- reactant complex (RC) of Mo(N(CH3)2)4 + N2H4 → Mo(N(CH3)2)3(NH2NH) + HN(CH3)2, a gas-phase protolysis, S = 0: PW6B95-D3(BJ)//ωB97X-D3(BJ) (remark: not checked against measurements) ΔH_298 with respect to the isolated reactants -19.2 kJ mol⁻¹
- Ti(CH3)4···Al(CH3)2Cl product complex formed by gas-phase ligand exchange between Ti(CH3)3Cl and Al(CH3)3, S = 0: PW6B95-D3(BJ)//ωB97X-D3(BJ) (remark: not checked against measurements) ΔH_298 with respect to the isolated reactants -38.5 kJ mol⁻¹
- reactant complex of the gas-phase protolysis TaHCp2(OH)2 + H2O → TaCp2(OH)3 + H2, S = 0: ωB97M-V//ωB97X-D3(BJ) (remark: not checked against measurements) ΔH_298 with respect to the isolated reactants -33.5 kJ mol⁻¹
- pre-reactive complex in the gas-phase reaction of HfF4 with HN(CH3)2 forming Hf(N(CH3)2)F3 and HF, S = 0: ωB97M-V//ωB97X-D3(BJ) (remark: not checked against measurements) ΔH_298 with respect to the isolated reactants -118.9 kJ mol⁻¹
- the reactant complex of the gas-phase ligand exchange SiF4 + Si(CH3)3(N(CH3)2) → SiF3N(CH3)2 + SiF(CH3)3, singlet: PW6B95-D3(BJ)//ωB97X-D3(BJ) (remark: not checked against measurements) ΔH_298 with respect to the isolated reactants -34.8 kJ mol⁻¹
- an intermediate of the gas-phase ligand exchange BBr3 + Al(CH3)2Cl → BBr2Cl + Al(CH3)2Br, singlet, with both the old and the new bonds: ωB97M-V//ωB97X-D3(BJ) (remark: not checked against measurements) ΔH_298 with respect to the isolated reactants -39.4 kJ mol⁻¹
- reactant complex of the gas-phase reaction Hf(N(CH3)2)4 + C6H5OH → Hf(OC6H5)(N(CH3)2)3 + HN(CH3)2, singlet; second reactant: a molecular model of a phenolic hydroxyl; surface modeled: an oxidised carbon mask, or a resist: PBE0-D3(BJ)//ωB97X-D3(BJ) (remark: not checked against measurements) ΔH_298 with respect to the isolated reactants -44.4 kJ mol⁻¹
- product complex of the gas-phase protolysis Sc(MeCp)3 + HI → Sc(MeCp)2I + MeCpH, singlet; MeCpH: 1-methylcyclopentadiene: PBE0-D3(BJ)//ωB97X-D3(BJ) (remark: not checked against measurements) ΔH_298 with respect to the isolated reactants -152.3 kJ mol⁻¹
- reactant complex of the gas-phase protolysis Ni(dmap)2 + N2H4 → Ni(NH2NH)(dmap) + Hdmap, singlet; Hdmap: 1-dimethylamino-2-propanol, dmap: 1-dimethylamino-2-propoxide: PW6B95-D3(BJ)//ωB97X-D3(BJ) (remark: not checked against measurements) ΔH_298 with respect to the isolated reactants -29.1 kJ mol⁻¹
- exit-channel complex of the protolysis WH3Br2(g) + H2(g) → WH4Br(g) + HBr(g), 2S+1 = 2: ωB97M-V//ωB97X-D3(BJ) (remark: not checked against measurements; strong spin-orbit coupling is left out) ΔH_298 with respect to the isolated reactants 106.0 kJ mol⁻¹
- product complex of the gas-phase protolysis Ir(MeCp)(cod) + N2H4 → Ir(NH2NH)(cod) + MeCpH, singlet; MeCpH: 1-methylcyclopentadiene, cod: 1,5-cyclooctadiene: r2SCAN-D4//ωB97X-D3(BJ) (remark: not checked against measurements) ΔH_298 with respect to the isolated reactants 44.9 kJ mol⁻¹
- W(C2H5)Br4···Al(C2H5)2Br product complex formed by gas-phase ligand exchange between WBr5 and Al(C2H5)3, 2S+1 = 2: PW6B95-D3(BJ)//ωB97X-D3(BJ) (remark: not checked against measurements; strong spin-orbit coupling is left out) ΔH_298 with respect to the isolated reactants -172.1 kJ mol⁻¹
- gas-phase adduct of Mo(NH2)2Cl2 with NH3 preceding protonolysis to Mo(NH2)3Cl and HCl, 2S+1 = 3: PW6B95-D3(BJ)//ωB97X-D3(BJ) (remark: not checked against measurements) ΔH_298 with respect to the isolated reactants -115.3 kJ mol⁻¹
- NbH3Cl2···AlH2Cl product complex formed by gas-phase ligand exchange between NbH2Cl3 and AlH3, S = 0: PW6B95-D3(BJ)//ωB97X-D3(BJ) (remark: not checked against measurements) ΔH_298 with respect to the isolated reactants -154.9 kJ mol⁻¹
- the reactant complex of the gas-phase insertion MoH2(EtCp)2 + SiH2 → MoH(EtCp)2(SiH3), singlet: PBE0-D3(BJ)//ωB97X-D3(BJ) (remark: not checked against measurements) ΔH_298 with respect to the isolated reactants -131.5 kJ mol⁻¹
- intermediate in the gas-phase exchange of ligands between WH(O)Cl3 and BH3 to give WH2(O)Cl2 and BH2Cl, on the singlet surface, new bonds made with the old ones still present: ωB97M-V//ωB97X-D3(BJ) (remark: not checked against measurements) ΔH_298 with respect to the isolated reactants -65.7 kJ mol⁻¹
- precursor complex in the gas-phase ligand metathesis of Hf(C2H5)Cl3 with Zn(C2H5)2 giving Hf(C2H5)2Cl2 and Zn(C2H5)Cl, S = 0: PW6B95-D3(BJ)//ωB97X-D3(BJ) (remark: not checked against measurements) ΔH_298 with respect to the isolated reactants -27.9 kJ mol⁻¹
- the reactant complex of the gas-phase protolysis Al(C2H5)F2 + HF → AlF3 + C2H6, singlet: r2SCAN-D4//ωB97X-D3(BJ) (remark: not checked against measurements) ΔH_298 with respect to the isolated reactants -59.0 kJ mol⁻¹
- reactant complex of the gas-phase reaction Ru(cyclo[CHCHCHCHN])(EtCp) + Si(OH)3(Si(OH)3) → Ru(cyclo[CHCHCHCHN])(Si(OH)3) + Si(OH)3(cyclo[C(CH2CH3)CHCHCHCH]), singlet; second reactant: a molecular model of an oxygen vacancy, which is an Si-Si bond; surface modeled: silica: r2SCAN-D4//ωB97X-D3(BJ) (remark: not checked against measurements) ΔH_298 with respect to the isolated reactants -54.7 kJ mol⁻¹
- reactant complex of the gas-phase ligand exchange Ni(dmap)2 + AlH3 → NiH(dmap) + AlH2(dmap), singlet; dmap: 1-dimethylamino-2-propoxide: PW6B95-D3(BJ)//ωB97X-D3(BJ) (remark: not checked against measurements; spin-contaminated) ΔH_298 with respect to the isolated reactants -174.7 kJ mol⁻¹
- the reactant complex of the gas-phase protolysis Pt(CH3)2CpCl + HCl → Pt(CH3)CpCl2 + CH4, singlet: r2SCAN-D4//ωB97X-D3(BJ) (remark: not checked against measurements) ΔH_298 with respect to the isolated reactants -34.3 kJ mol⁻¹
- product complex of the gas-phase silylation Co(Me-amd)2 + Si2H6 → Co(Me-amd)(SiH3) + SiH3N(C(CH3)(NCH3))(CH3), quartet; Me-amd: N,N'-dimethylacetamidinate: ωB97M-V//ωB97X-D3(BJ) (remark: not checked against measurements) ΔH_298 with respect to the isolated reactants -36.5 kJ mol⁻¹
- gas-phase adduct of WCl5 with PH3 preceding protonolysis to W(PH2)Cl4 and HCl, 2S+1 = 2: PBE0-D3(BJ)//ωB97X-D3(BJ) (remark: not checked against measurements; strong spin-orbit coupling is left out) ΔH_298 with respect to the isolated reactants -78.4 kJ mol⁻¹
- product complex of the gas-phase protolysis Rh(EtCp)(cod) + CH3OH → Rh(CH3O)(cod) + EtCpH, singlet; EtCpH: 1-ethylcyclopentadiene, cod: 1,5-cyclooctadiene: PW6B95-D3(BJ)//ωB97X-D3(BJ) (remark: not checked against measurements) ΔH_298 with respect to the isolated reactants 89.4 kJ mol⁻¹
- gas-phase adduct of Zr(OH)2Cl2 with H2O preceding protonolysis to Zr(OH)3Cl and HCl, S = 0: PW6B95-D3(BJ)//ωB97X-D3(BJ) (remark: not checked against measurements) ΔH_298 with respect to the isolated reactants -56.1 kJ mol⁻¹
- reactant complex of the gas-phase protolysis Mo((CH3)3CN)2(N(CH3)2)2 + H2O2 → Mo((CH3)3CN)2(N(CH3)2)(OOH) + HN(CH3)2, S = 0: PW6B95-D3(BJ)//ωB97X-D3(BJ) (remark: not checked against measurements) ΔH_298 with respect to the isolated reactants -29.0 kJ mol⁻¹
- pre-reactive complex of the gas-phase protonolysis reaction MoOF4 + (CH3)2NNH2 -> MoO(CH3N(CH3)NH)F3 + HF, S = 0: PBE0-D3(BJ)//ωB97X-D3(BJ) (remark: not checked against measurements) ΔH_298 with respect to the isolated reactants -89.1 kJ mol⁻¹
- intermediate local minimum on the PES of the gas-phase insertion HfF4 + SiHCl → Hf(SiHClF)F3, on the singlet surface, new bonds made with the old ones still present: r2SCAN-D4//ωB97X-D3(BJ) (remark: not checked against measurements) ΔH_298 with respect to the isolated reactants -114.4 kJ mol⁻¹
- the reactant complex of the gas-phase protolysis Ta(CH3)3(NH2)Cl + NH3 → Ta(CH3)3(NH2)2 + HCl, singlet: ωB97M-V//ωB97X-D3(BJ) (remark: not checked against measurements) ΔH_298 with respect to the isolated reactants -55.8 kJ mol⁻¹
- an intermediate of the gas-phase protolysis Ta(OH)3Br2 + H2O → Ta(OH)4Br + HBr, singlet, whose only reacting bonds are the old H-O and the new Ta-O: PBE0-D3(BJ)//ωB97X-D3(BJ) (remark: not checked against measurements) ΔH_298 with respect to the isolated reactants -18.3 kJ mol⁻¹
- gas-phase adduct of Al(CH3O)2(CH3) with CH3OH preceding protonolysis to Al(CH3O)3 and CH4, S = 0: r2SCAN-D4//ωB97X-D3(BJ) (remark: not checked against measurements) ΔH_298 with respect to the isolated reactants -91.1 kJ mol⁻¹
- the reactant complex of the gas-phase abstraction Rh(Me-amd)(CO)2 + O → Rh(CH3NC(CH3)NCH2)(CO)2 + OH, triplet; Me-amd: N,N'-dimethylacetamidinate: ωB97M-V//ωB97X-D3(BJ) (remark: not checked against measurements) ΔH_298 with respect to the isolated reactants -100.1 kJ mol⁻¹